Calculated properties

r2SCAN+rVV10 with independent particles and HSE06's gap, at 589 nm predicts that BaN3Cl (P2_1/m, no. 11) (gap: HSE06, wavelength: 589, thickness: 500) has a refractive index n at 589 nm (below the direct band gap) of 1.91 and a birefringence at 589 nm (if below the direct band gap) of 0.598.